{"compound": "Sr2PdO2F2", "space_group": "I4/mmm", "method": "r2SCAN", "mean atomic volume [Å^3/atom]": 14.9}
{"compound": "CsC3N3Se3", "space_group": "C2/c", "method": "r2SCAN+rVV10", "heat of formation [eV/atom]": 0.12}
{"compound": "InPaF6", "space_group": "I4", "method": "HSE06 under pressure (with r2SCAN's cells and pressures)", "derivative of the minimum direct HSE06 bandgap with respect to ln V [eV]": 2.35}
{"compound": "V2NiAl7", "space_group": "I4/mmm", "method": "r2SCAN", "crystal density [g/cm3]": 4.16, "E_hull (compound itself excluded from the hull) [meV/atom]": 28, "E_coh per atom [eV/atom]": 4.30, "electronic DOS g(EF) [per eV per atom]": 0.25}